the reaction MoF5* → MoF4* + F* on Mo(110) precovered with 23.2 B per nm², 1.12 nm² cell by rev-vdW-DF2 (remark: this method missed its lab check on clean surfaces' barriers; the saddle has no imaginary mode on a rigid slab) -> TS energy vs. gas-phase reactant -2.12 eV, ΔEa,app (covered − clean), with gas-phase reference states 1.79 eV